Calculated properties

Compound & System & Theory & Remark & Change in work function after coating, taken as the vacuum-level step with band bending neglected [eV] \\
\hline
bare rutile SnO2(110) & ordered monolayer of the thiol C6H5F9S (R-SH → RS* + H*, R = 1H,1H,2H,2H-perfluorohexyl, H* on a surface anion), 2.33 molecules per nm², 1 per cell & r2SCAN+rVV10 on rev-vdW-DF2 geometries & this kind of calculation missed its lab check; sensitive to the slab's thickness; such changes were mostly too negative & -0.14 \\